Computed values

According to HSE06, ordered MnS0.5Te0.5 in Pm (uniaxial [100] strain of -0.75%) has a total magnetic moment per atom of 0.00 Bohr magnetons per atom.

At the rev-vdW-DF2 level, Mn2CoNiGe2 in P-6m2 shows a total magnetic moment per atom of 0.95 Bohr magnetons per atom.

At the PBE+U level, Na2V3SeO8 in R-3m shows a total magnetic moment per atom of 0.36 Bohr magnetons per atom.

At the PBEsol level, a nanosheet of FeOCl shows a total magnetic moment per atom of 1.36 Bohr magnetons per atom.

At the HSEsol level, pyrophanite (MnTiO3) in R-3 (in the ZnTiO3 lattice) shows a total magnetic moment per atom of 1.00 Bohr magnetons per atom.

At the PBE+rVV10L level, LiLa2RuO6 in P2_1/c (under biaxial strain of -2.25% in the (010) plane) shows a total magnetic moment per atom of 0.30 Bohr magnetons per atom.

According to WC, MgNiO2 in R-3m has a total magnetic moment per atom of 0.50 Bohr magnetons per atom.

At the PBEsol level, CoAl in P-3m1 shows a total magnetic moment per atom of 0.00 Bohr magnetons per atom.

At the PBEsol level, Rb3CrCl6 in I4/mmm shows a total magnetic moment per atom of 0.30 Bohr magnetons per atom.

According to PBEsol, LiFeAs in P4/nmm (uniaxial [001] strain of +1.5%) has a total magnetic moment per atom of 0.11 Bohr magnetons per atom.

At the LDA (VWN) level, VWS4 in P-6m2 shows a total magnetic moment per atom of 0.00 Bohr magnetons per atom.

At the r²SCAN level, MnHg in Pm-3m (in the MnPd lattice) shows a total magnetic moment per atom of 1.92 Bohr magnetons per atom.

At the PBEsol level, CuCrO2 in C2/m (at 10 GPa) shows a total magnetic moment per atom of 0.00 Bohr magnetons per atom.

At the PBEsol level, ZrCrN2 in P4/mmm shows a total magnetic moment per atom of 0.71 Bohr magnetons per atom.

At the PBEsol level, Na2NiGeO4 in P-3m1 shows a total magnetic moment per atom of 0.11 Bohr magnetons per atom.

At the PBE level, B2 CoFe in Pm-3m shows a total magnetic moment per atom of 2.26 Bohr magnetons per atom. In the lab, it shows a saturation moment per atom of 2.35 μB (CsCl type (B2), atomically ordered).

At the LDA level, CoPtCu in P3m1 shows a total magnetic moment per atom of 0.61 Bohr magnetons per atom.

At the optB88-vdW level, PdPt2Ni in Pmmm shows a total magnetic moment per atom of 0.36 Bohr magnetons per atom.

According to r²SCAN, La2NiO4 in Fmmm ([001]–[110] shear strain: +4.5%) has a total magnetic moment per atom of 0.00 Bohr magnetons per atom.

At the PBEsol level, TiVO4 in I-4m2 (starting from the F222 structure) shows a total magnetic moment per atom of 0.16 Bohr magnetons per atom.

At the PBE level, CoAg in R-3m shows a total magnetic moment per atom of 0.90 Bohr magnetons per atom.

At the PBE level, Mg5MnSe2Te4 in Cm (in the Cd5MnSe2Te4 lattice) shows a total magnetic moment per atom of 0.42 Bohr magnetons per atom.

At the r2SCAN+D3(BJ)-ATM level, ErPt2Si2 in I4/mmm shows a total magnetic moment per atom of 0.57 Bohr magnetons per atom.

At the PBE+SOC level, CeRu2Si2 in I4/mmm shows a total magnetic moment per atom of 0.05 Bohr magnetons per atom.